{"formula": "MgCu", "sg": "Pm-3m", "xc": "DFT-r2SCAN", "energy of formation [eV/atom]": -0.1}
{"formula": "(100)-oriented Ca2TaN3 surface", "sg": "Cmc21, no. 36", "xc": "DFT-r2SCAN", "surface energy [J/m2]": 0.9}
{"formula": "(107)-oriented Cu2CdGe4S10 surface", "sg": "I-42d, no. 122", "xc": "DFT-r2SCAN", "remark": "perhaps lowered by a distortion", "surface energy [J/m2]": 0.6}
{"formula": "LaCuGe", "sg": "P63/mmc, no. 194", "xc": "DFT-r2SCAN", "shear modulus [GPa]": 49, "Young's modulus [GPa]": 122}